Computed values

optB88-vdW run on SbB₅N₆ (P-6m2, hexagonal) finished: D(E) averaged from about 0.4 eV below to about 0.4 eV above EF = 0.143 states/eV per atom